{"compound": "KRbO", "space_group": "No. 189", "method": "r2SCAN+rVV10", "density [g/cc]": 3.77, "energy relative to competing phases [meV per atom]": 16, "E_coh [eV/atom]": 2.69}
{"compound": "ZrAgF6", "space_group": "No. 2", "method": "r²SCAN", "density [g/cc]": 4.21, "energy relative to competing phases [meV per atom]": 70, "E_coh [eV/atom]": 4.69}